First-principles data

According to r2SCAN meta-GGA, NaMg$_{4}$As$_{3}$ in R$\bar{3}$m has an average volume per atom of 23.1 A^3/atom. According to r2SCAN meta-GGA, a (10$\bar{1}$2)-oriented surface of Sr$_{3}$NiNb$_{2}$O$_{9}$ in P$\bar{3}$m1 has a surface formation energy of 1.26 J/m2. According to r2SCAN meta-GGA, V$_{2}$MnNi in Fm$\bar{3}$m has an average volume per atom of 12.4 A^3/atom. At the r2SCAN meta-GGA level, ScNi4Si in Cmmm shows an average volume per atom of 12.5 A^3/atom. At the r2SCAN meta-GGA level, Ta3O7F in Cmmm shows a net spin moment of 0.00 Bohr magnetons per atom. At the r²SCAN+rVV10 level, a (10$\bar{1}$)-oriented surface of Rb$_{3}$BS$_{3}$ in P2$_{1}$/c shows a surface formation energy of 0.28 J/m2. According to the RPA on the bulk modulus (on r²SCAN's orbitals), SrCd$_{2}$As$_{2}$ in P$\bar{3}$m1 has a random phase approximation (RPA) bulk modulus B of 56.9 GPa. According to r2SCAN meta-GGA, RhSnTe in P2$_{1}$/c has a mass density of 8.55 g/cm3, a formation energy with respect to competing phases of -19 meV/atom and a crystal binding energy relative to isolated atoms of 4.18 eV/atom.